Computed values

- Ti in Fm-3m, -1.5% biaxial strain in the (110) plane: GGA-PBE density of states within about 0.2 eV of the Fermi energy 1.691 states/eV per atom, average Fermi velocity 3.435 10⁵ m/s, E(ε) − E(0) 5.385 meV atom⁻¹, ⟨σ∥⟩ (tension positive) -2.692 GPa
- NiPd in Pm3̄m, no. 221, under 1.5 GPa pressure: GGA-PBEsol (remark: doubtful) density of states within about 0.2 eV of the Fermi energy 1.500 states/eV per atom
- CsGaOSe in Pmm2: PW91 density of states within about 0.2 eV of the Fermi energy 0.204 states/eV per atom, average Fermi velocity 3.358 10⁵ m/s
- Cr₃Ge in Pm3̄n, no. 223, (001) in-plane biaxial strain of -1%: GGA-PBE density of states within about 0.2 eV of the Fermi energy 0.769 states/eV per atom, E(ε) − E(0) 4.256 meV atom⁻¹, ⟨σ∥⟩ (tension positive) -5.085 GPa